Within LDA, ZnSnO₃ (zinc metastannate) [C2/m] (+1.5% strain applied along the [001] axis) is found to have a strain energy per atom of 0.773 meV atom⁻¹ and an axial stress under uniaxial loading (tensile positive) of 1.646 GPa. 2H-copper indium oxide [P6₃/mmc] (applied [112̄0]–[0001] shear of +1.2%) was studied in vdW-DF-cx, where its strain energy per atom equals 0.076 meV atom⁻¹ and its stress in shear equals 0.143 GPa. Within PET-OMat-S (machine-learned potential), TiTa₃NbC₅ (titanium tantalum niobium carbide) [R3m] (-3% strain applied along the [0001] axis) is found to have a strain energy per atom of 12.02 meV atom⁻¹ and an axial stress under uniaxial loading (tensile positive) of -11.60 GPa. Within PET-MAD-S 1.6 (machine-learned potential), TiWO5 [Cc] (+0.8% biaxial strain in the (100) plane) is found to have a strain energy per atom of 1.014 meV atom⁻¹ and a mean in-plane stress σ∥ (positive = tensile) of 1.760 GPa. Within PET-MAD-S 1.6 (machine-learned potential), alpha-sodium disulfide (-1% strain applied along the [11̄00] axis) is found to have a strain energy per atom of 0.256 meV atom⁻¹ and an axial stress under uniaxial loading (tensile positive) of -0.398 GPa. Within PET-OMat-S (machine-learned potential), PtFeNi6 [Fm-3m] (-0.75% biaxial strain in the (001) plane) is found to have a strain energy per atom of 1.051 meV atom⁻¹ and a mean in-plane stress σ∥ (positive = tensile) of -1.953 GPa. Within EAM (force field), Cu3Au-type Au₃Pd (+3% strain applied along the [001] axis) is found to have a strain energy per atom of 2.479 meV atom⁻¹ and an axial stress under uniaxial loading (tensile positive) of 1.660 GPa. Al₂TaNbO₈ (aluminum tantalum niobium oxide) [Cm] (-1.2% (010) biaxial strain) was studied in SevenNet-l3i5 (machine-learned potential), where its strain energy per atom equals 3.827 meV atom⁻¹ and its mean in-plane stress σ∥ (positive = tensile) equals -4.283 GPa. intermetallic AgCoAl [I4mm] (+4.5% biaxial strain parallel to (001), zero out-of-plane strain) was studied in MACE-MPA-0 (machine-learned potential), where its strain energy per atom equals 37.15 meV atom⁻¹ and its mean in-plane stress σ∥ (positive = tensile) equals 8.209 GPa. Pb₂ZrTiO₆ (PZT 50/50) [Pmm2] (+3% (001) biaxial strain) was studied in SevenNet-0 (machine-learned potential) (remark: doubtful: the cells may differ in a second way, such as a distortion that only some of them made, so their differences needn't come from the stated change), where its strain energy per atom equals 4.515 meV atom⁻¹. Within rigid-ion Morse (force field), MgZn₂O₃ (magnesium zinc oxide) [Cm] (+0.75% (001) biaxial strain) is found to have a strain energy per atom of 0.641 meV atom⁻¹ and a mean in-plane stress σ∥ (positive = tensile) of 1.164 GPa. Within rigid-ion Morse (force field), A-type neodymium oxide (+1.5% (0001) biaxial strain) is found to have a strain energy per atom of 3.610 meV atom⁻¹ and a mean in-plane stress σ∥ (positive = tensile) of 2.371 GPa. Ge₅Sn [P2/m] (-1.2% (001) biaxial strain) was studied in GFN1-xTB (tight binding), where its strain energy per atom equals 2.842 meV atom⁻¹ and its mean in-plane stress σ∥ (positive = tensile) equals -1.494 GPa. Within CHGNet 0.3.0 (machine-learned potential), LaYAl2S6 [R32] (+1.2% biaxial strain in the (0001) plane) is found to have a strain energy per atom of 2.203 meV atom⁻¹ and a mean in-plane stress σ∥ (positive = tensile) of 1.433 GPa. Al2PAs [P-4m2] (+2% uniaxial strain along [110], other dimensions held) was studied in GFN1-xTB (tight binding), where its strain energy per atom equals 2.563 meV atom⁻¹ and its axial stress under uniaxial loading (tensile positive) equals 1.888 GPa. RuFe₃C₄ (ruthenium iron carbide) [R3] (applied [112̄0]–[11̄00] shear of +1.12%) was studied in GGA-PBEsol, where its strain energy per atom equals 0.479 meV atom⁻¹ and its stress in shear equals 1.548 GPa. α-germanium selenide [Pnma] (-3% biaxial strain parallel to (100), zero out-of-plane strain) was studied in rev-vdW-DF2, where its strain energy per atom equals 15.25 meV atom⁻¹ and its mean in-plane stress σ∥ (positive = tensile) equals -3.650 GPa. Cu2O [Pn-3m] (+3% uniaxial strain along [111], other dimensions held) was studied in PBE+U, where its strain energy per atom equals 3.692 meV atom⁻¹ and its axial stress under uniaxial loading (tensile positive) equals 2.820 GPa. Within MACE-MPA-0 (machine-learned potential), CrWN₂ (chromium tungsten nitride) [Pmm2] (-2% strain applied along the [010] axis) is found to have a strain energy per atom of 5.457 meV atom⁻¹ and an axial stress under uniaxial loading (tensile positive) of -9.714 GPa. Ta₂O₅ (tantalum pentoxide) [Pbam] (applied [010]–[100] shear of +1.12%) was studied in PET-OMat-S (machine-learned potential), where its strain energy per atom equals 0.167 meV atom⁻¹ and its stress in shear equals 0.244 GPa. Within GGA-PBE, PdRuFe4 [Cmme] (+2.4% biaxial strain in the (001) plane) (remark: doubtful) is found to have a strain energy per atom of 14.29 meV atom⁻¹. cubic indium nitride (-3% (001) biaxial strain) was studied in r²SCAN, where its strain energy per atom equals 13.47 meV atom⁻¹ and its mean in-plane stress σ∥ (positive = tensile) equals -4.641 GPa. Within MACE-MPA-0 (machine-learned potential), Sc12MnCoTe4 [P-62m] (+0.75% biaxial strain in the (0001) plane) is found to have a strain energy per atom of 0.774 meV atom⁻¹ and a mean in-plane stress σ∥ (positive = tensile) of 0.748 GPa. Within rSCAN, GaAlP₂ (gallium aluminum phosphide) [P4̄m2] (ε = +1.5% along [100], all other strain components zero) is found to have a strain energy per atom of 2.463 meV atom⁻¹ and an axial stress under uniaxial loading (tensile positive) of 2.548 GPa.